Computed values

Within r²SCAN+rVV10, the (11-2) surface of P4O7 in P21/c is found to have a surface energy of 0.17 J/m2.